{"compound": "H_i defect in amorphous In-Ga oxide, cation ratio In:Ga = 1:2", "system": "independent structural model 6 with 180 atoms", "method": "r2SCAN", "remark": "a learned potential made the glass; not checked against measurements", "mean energy over all O sites, relative to the most stable form found (charge +1) [eV]": 0.80, "standard deviation of the energy over all O sites (charge +1) [eV]": 0.35}